Within r²SCAN, InTaO4 in Pnc2, no. 30 is found to have a conduction-band effective mass of 1.30 m_0.
Within r²SCAN, Hf3Mn2Cu in P4/mmm, no. 123 is found to have a real permittivity ε′ at 633 nm of -0.48 and an ε″(633 nm) of 11.
Rb2Ac2USe6 in C2/m, no. 12 was studied in r²SCAN+rVV10 shifted to the HSE06 gap, where its n(0) equals 2.06, its ε_inf equals 4.24, its refractive index n (λ = 589 nm) equals 2.13, its birefringence in the long-wavelength limit equals 0.138, its birefringence at 589 nm equals 0.167 and its direct absorption onset at α = 1 μm⁻¹ equals 2.83 eV.
PmPdSb in F-43m, no. 216 was studied in r²SCAN+rVV10, where its conduction-band effective mass equals 0.54 m_0.
Within r²SCAN+U, MnPd3O6 in Cmmm, no. 65 is found to have a mean Bader basin volume V_Bader of Mn of 9.8 Å^3, a mean Bader basin volume V_Bader of Pd of 12.8 Å^3 and a mean Bader basin volume V_Bader of O of 10.6 Å^3.
Within r²SCAN, Ti6CoSb2 in P-62m, no. 189 is found to have a bulk modulus B of 123 GPa.
YNi4Ga8 in I4/mmm was studied in r²SCAN, where its interband ε2 averaged over 800–2500 nm equals 36.
Within r²SCAN, Cs3Pb2(CO3)3I in C2/m, no. 12 is found to have a shear modulus of 8.0 GPa, an E-modulus of 20.9 GPa, a Poisson coefficient of 0.30, a density of 4.67 g/cc, an inverse volume compressibility of 15.5 GPa and an elastic anisotropy index Aᵁ of 1.2.
Within r²SCAN, MgGa6Sn2 in C2/m, no. 12 is found to have a mean Bader basin volume V_Bader of Mg of 7.0 Å^3, a mean Bader basin volume V_Bader of Ga of 20.1 Å^3 and a mean Bader basin volume V_Bader of Sn of 28.2 Å^3.
BaAu2AlSn in P4/nmm, no. 129 was studied in r²SCAN, where its calculated band gap in the presence of spin-orbit coupling equals 0.00 eV.
PbS in I4/mmm, no. 139 was studied in r²SCAN+rVV10 shifted to the HSE06 gap, where its calculated excess of the optical onset over the energy gap equals 0.87 eV, its direct absorption onset at α = 10 μm⁻¹ equals 2.47 eV, its direct contribution to the absorption coefficient at 589 nm equals 3.6 per μm and its ideal solar cell efficiency for a 0.5 μm thick absorber with direct absorption only equals 10.6 %.
Within r²SCAN+U, CrV2O7 in Pa-3 is found to have an EFG tensor eigenvalue Vzz for Cr of 7.66 ×10²¹ V/m², a (Vxx − Vyy)/Vzz at the Cr site of 0.00, a modulus of the chromium nuclear quadrupole coupling e²Qq/h of 27.8 MHz, a position of the highest-frequency peak in the chromium NQR spectrum of 13.9 MHz, an EFG tensor eigenvalue Vzz for V of 2.20 ×10²¹ V/m² and a (Vxx − Vyy)/Vzz at the V site of 0.00.
Within r²SCAN, La2IrPdAu in P4/nmm, no. 129 is found to have a calculated band gap in the presence of spin-orbit coupling of 0.00 eV.
Mg2Pd4CuSb in R-3m, no. 166 was studied in r²SCAN, where its enthalpy of formation equals -0.5 eV atom⁻¹.
GaTi8N4 in I4/m, no. 87 was studied in r²SCAN, where its EFG tensor eigenvalue Vzz for Ga equals 3.26 ×10²¹ V/m², its (Vxx − Vyy)/Vzz at the Ga site equals 0.00, its modulus of the gallium nuclear quadrupole coupling e²Qq/h equals 13.5 MHz, its position of the highest-frequency peak in the gallium NQR spectrum equals 6.75 MHz, its EFG tensor eigenvalue Vzz for N equals -0.57 ×10²¹ V/m² and its (Vxx − Vyy)/Vzz at the N site equals 0.87.
Within r²SCAN, Sr2Ni4ZnAs3 in P-4m2, no. 115 is found to have an average volume per atom of 17 Å3/atom.
KAm(NH2)4 in C2/c, no. 15 was studied in r²SCAN, where its absolute local spin moment on Am including SOC equals 5.35 μ_B and its net spin moment μS from a spin-orbit calculation equals 5.85 μB per formula unit.
Zr4PdZn in P4/mmm, no. 123 was studied in r²SCAN, where its shear modulus equals 48.0 GPa, its E-modulus equals 126 GPa, its Poisson coefficient equals 0.32, its density equals 7.37 g/cc, its inverse volume compressibility equals 114 GPa and its elastic anisotropy index Aᵁ equals 1.3.
KTlGeTe3 in P-1, no. 2 was studied in r²SCAN+rVV10, where its barycentre of the filled part of the Ge 4s band referenced to the valence band edge Ev equals -9.23 eV, its Ge 4p orbital occupancy per atom equals 2.5, its Te 5s orbital occupancy per atom equals 1.8, its barycentre of the filled part of the Te 5s band referenced to the valence band edge Ev equals -10.55 eV, its Te 5p orbital occupancy per atom equals 4.4 and its barycentre of the filled part of the Te 5p band referenced to the valence band edge Ev equals -1.95 eV.
Ra2RhNbO6 in Fm-3m was studied in r²SCAN, where its electron effective mass mn* (density of states) equals 4.0 m_0, its effective conduction band density of states (300 K) equals 2e+20 cm^-3, its spacing of the two lowest CBs equals 0.00 eV, its mh equals 2.7 m_0, its hole DOS effective mass equals 13 m_0 and its effective density of states at the valence band edge at 300 K equals 1.2e+21 cm^-3.
VMoNi4 in C2/m, no. 12 was studied in r²SCAN, where its L* (CIELAB colour) equals 83, its CIELAB a* equals -1, its b* equals -3 and its C* equals 3.
C26H18N6O12 in P-1, no. 2 was studied in r²SCAN+rVV10 shifted to the HSE06 gap, where its direct absorption onset at α = 1 μm⁻¹ equals 3.24 eV, its calculated excess of the optical onset over the energy gap equals 0.28 eV, its direct absorption onset at α = 10 μm⁻¹ equals 3.39 eV, its direct contribution to the absorption coefficient at 589 nm equals 0.00 per μm and its ideal solar cell efficiency for a 0.5 μm thick absorber with direct absorption only equals 3.2 %.
Within r²SCAN, Li2ZnGa in F-43m, no. 216 is found to have a volume-normalized absorption cross section of a small nanosphere in water (400–700 nm) of 27 μm²/μm³ and a volume-normalized absorption cross section of a small nanosphere in water (700–1350 nm) of 1.8 μm²/μm³.
Within r²SCAN+U, Ra2CuWO6 in I4/mmm, no. 139 is found to have a magnetization M of 0.0 Bohr magnetons per atom.